Simulation summary

At the r²SCAN level, tetragonal Hf4MoIr3 in I4/mmm, No. 139 shows a cell volume per atom of 17.4 Å3/atom.
According to r²SCAN, hexagonal Mg4Pt2InSi in P-6m2, No. 187 has a cell volume per atom of 18.3 Å3/atom.
According to r²SCAN, Cu2HfSn in P63/mmc has a cell volume per atom of 16.6 Å3/atom.
According to r2SCAN+rVV10, tetragonal Fr2SnBrCl5 in I4mm, No. 107 has a cell volume per atom of 32.4 Å3/atom.
According to r2SCAN+rVV10, orthorhombic TlGdAgTe3 in Cmcm, No. 63 has a cell volume per atom of 30.8 Å3/atom.
At the r²SCAN level, orthorhombic Ba2AgZn in Amm2, No. 38 shows a cell volume per atom of 36.0 Å3/atom.
According to r2SCAN+rVV10, monoclinic C16H14BN6Tl in P21, No. 4 has a cell volume per atom of 10.3 Å3/atom.
At the r²SCAN level, Fe2Ni8Cu in C2/m shows a cell volume per atom of 10.8 Å3/atom.
At the r2SCAN+rVV10 level, RbAg2PS4 in I-42m shows a cell volume per atom of 22.8 Å3/atom.
At the r2SCAN+rVV10 level, triclinic C12H15Cl2NO4 in P-1, No. 2 shows a cell volume per atom of 9.3 Å3/atom.
According to r2SCAN+rVV10, monoclinic RbTiPo2 in C2/c, No. 15 has a cell volume per atom of 40.1 Å3/atom.
At the r²SCAN level, Sr2PdPtGa4 in Amm2 shows a cell volume per atom of 21.7 Å3/atom.